Calculated properties

Sc4Rh3Ir [I4/mmm, tetragonal]; r2SCAN; mean atomic volume 16.6 Å³ per atom